formula & symmetry & method & result \\
\hline
ZrCrAs & P-62m & DFT-r2SCAN & electrons per atom (filled shells, As 4p) 3.8; band centre from the Fermi level (filled shells, As 4p) -4.52 eV \\
Rb$_{2}$B$_{10}$O$_{14}$(OH)$_{4}$·H$_{2}$O & P-1 & DFT-r2SCAN & electrons per atom (filled shells, O 2p) 4.9; band centre from the valence band top (filled shells, O 2p) -2.82 eV \\
ZnPO3F & P-1 & DFT-r2SCAN & electrons per atom (filled shells, F 2p) 5.5; band centre from the valence band top (filled shells, F 2p) -4.95 eV \\
V3AuC & Pm-3m & DFT-r2SCAN & electrons per atom (filled shells, V 3d) 3.9; band centre from the Fermi level (filled shells, V 3d) -2.05 eV; electrons per atom (filled shells, Au 5d) 9.5; band centre from the Fermi level (filled shells, Au 5d) -5.17 eV; electrons per atom (filled shells, C 2p) 3.4; band centre from the Fermi level (filled shells, C 2p) -4.29 eV \\
PtV$_{2}$Te$_{6}$ & C2/m & r2SCAN+rVV10 & electrons per atom (filled shells, Te 5p) 4.2; band centre from the Fermi level (filled shells, Te 5p) -2.83 eV \\
YFe2GeC & Cmcm & DFT-r2SCAN & electrons per atom (filled shells, Y 4d) 2.1; electrons per atom (filled shells, Fe 3d) 6.7; band centre from the Fermi level (filled shells, Fe 3d) -2.81 eV; electrons per atom (filled shells, Ge 4s) 1.4; band centre from the Fermi level (filled shells, Ge 4s) -9.69 eV; electrons per atom (filled shells, Ge 4p) 3.2 \\
Sc$_{2}$CoGa$_{2}$ & C2/m & DFT-r2SCAN & electrons per atom (filled shells, Ga 4p) 2.6; band centre from the Fermi level (filled shells, Ga 4p) -2.46 eV \\
LaRh$_{2}$Ga$_{3}$ & Cmcm & DFT-r2SCAN & electrons per atom (filled shells, Ga 4s) 1.1; band centre from the Fermi level (filled shells, Ga 4s) -7.00 eV; electrons per atom (filled shells, Ga 4p) 2.0; band centre from the Fermi level (filled shells, Ga 4p) -3.30 eV \\
K$_{3}$PuP$_{2}$S$_{8}$ & P2$_{1}$/c & r2SCAN+rVV10 & electrons per atom (filled shells, S 3p) 4.7; band centre from the valence band top (filled shells, S 3p) -2.95 eV \\
LiBiO3 & Pccn & DFT-r2SCAN & electrons per atom (filled shells, Bi 6s) 1.0; band centre from the valence band top (filled shells, Bi 6s) -8.62 eV; electrons per atom (filled shells, Bi 6p) 1.1; band centre from the valence band top (filled shells, Bi 6p) -3.76 eV; electrons per atom (filled shells, O 2p) 5.0; band centre from the valence band top (filled shells, O 2p) -1.82 eV \\
Sc$_{2}$V$_{3}$Si$_{4}$ & P4$_{1}$2$_{1}$2 & DFT-r2SCAN & electrons per atom (filled shells, Sc 3d) 2.1; band centre from the Fermi level (filled shells, Sc 3d) -2.10 eV; electrons per atom (filled shells, V 3d) 4.1; band centre from the Fermi level (filled shells, V 3d) -1.71 eV; electrons per atom (filled shells, Si 3p) 3.1; band centre from the Fermi level (filled shells, Si 3p) -3.27 eV \\
HfZr$_{5}$Zn$_{6}$ & Cmmm & DFT-r2SCAN & electrons per atom (filled shells, Hf 5d) 3.5; band centre from the Fermi level (filled shells, Hf 5d) -1.89 eV; electrons per atom (filled shells, Zr 4d) 3.5; band centre from the Fermi level (filled shells, Zr 4d) -1.74 eV; electrons per atom (filled shells, Zn 3d) 9.9; band centre from the Fermi level (filled shells, Zn 3d) -7.32 eV \\
Sr$_{3}$Pd$_{2}$Sn$_{9}$ & Immm & DFT-r2SCAN & electrons per atom (filled shells, Pd 4d) 9.4; band centre from the Fermi level (filled shells, Pd 4d) -3.30 eV; electrons per atom (filled shells, Sn 5s) 1.6; band centre from the Fermi level (filled shells, Sn 5s) -7.32 eV; electrons per atom (filled shells, Sn 5p) 2.8; band centre from the Fermi level (filled shells, Sn 5p) -3.09 eV \\
TaVRhPt & Pmmm & DFT-r2SCAN & electrons per atom (filled shells, Pt 5d) 8.8; band centre from the Fermi level (filled shells, Pt 5d) -4.43 eV \\
Cs$_{2}$NaCrO$_{4}$ & P2$_{1}$ & r2SCAN+U & electrons per atom (filled shells, Cs 5p) 5.9; band centre from the valence band top (filled shells, Cs 5p) -9.13 eV; electrons per atom (filled shells, Cr 3d) 4.0; band centre from the valence band top (filled shells, Cr 3d) -4.94 eV; electrons per atom (filled shells, O 2p) 5.0; band centre from the valence band top (filled shells, O 2p) -3.86 eV \\
VRh$_{4}$Pt$_{3}$ & I4/mmm & DFT-r2SCAN & electrons per atom (filled shells, V 3d) 3.7; band centre from the Fermi level (filled shells, V 3d) -2.58 eV; electrons per atom (filled shells, Rh 4d) 8.2; band centre from the Fermi level (filled shells, Rh 4d) -2.97 eV; electrons per atom (filled shells, Pt 5d) 8.8; band centre from the Fermi level (filled shells, Pt 5d) -3.94 eV \\